First-principles data

## orthorhombic Pd1 Si1 Y2 [Amm2]
r2SCAN meta-GGA results
L* (CIELAB colour): 76
CIE a*: -4
b*: 6
CIELAB chroma C*: 7

## tetragonal Fr1 H1 Se1 [I4/m]
r²SCAN+rVV10 shifted to the HSE06 gap results
n_∞: 1.97
electronic dielectric constant: 3.87
index of refraction at 589 nm: 2.04
birefringence in the long-wavelength limit: 0.074
birefringence (λ = 589 nm): 0.087
Abbe value: 19